Simulation summary

Task: estimate the PBEsol on r2SCAN+rVV10 geometries result for a shorted FeCAP made of (001)-oriented Pca21 Hf0.5Zr0.5O2 and W(110) electrodes (8 cation planes thick, ordered alloy, bcc W strained to fit the film, abrupt single-domain model, polarization counted from cubic fluorite, with 1/2 O removed and 1/2 N added for each outermost cation at its top interface, polarized away from the top interface) (remark: not checked against measurements).
Answer: shift of the top interface's electron barrier from the stoichiometric interface's 0.05 eV